gas-phase dissociative electron attachment e⁻ + Ru(allyl)Cl(CO) → RuCl(CO) + allyl⁻ by B2GP-PLYP-D3(BJ)//ωB97X-D3(BJ) (remark: not checked against measurements; a ground state's spin is unsure) => reaction threshold energy from thermochemistry at 0 K 3.21 eV